According to r2SCAN meta-GGA, a suspended (110)-oriented film, 1.21 nm in thickness, of NiAl (Pm-3m) (6 layers of atoms, upper face decorated with ordered nitrogen adatoms (8.6 nm⁻²), J ∥ [1-10], T = 300 K) (remark: not checked against measurements; the adsorbed layer is unstable against desorbing as molecules) has a ballistic conductance normalised to width of 8.24 G₀/nm, a ballistic Landauer conductance per cross-sectional area G/A of 0.526 ×10¹⁵ S/m², a ballistic conductance per unit area relative to bulk of 0.511, a bulk-normalized conductivity (CRTA, same τ as bulk) of 0.279 and a G_bal/G_bal,clean along the same crystal direction of 0.601.